DFT results

Task: estimate the GFN1-xTB (tight binding) result for 2H-CSi (No. 186).
Answer: E − E$_{ZB}$ 40.91 meV/atom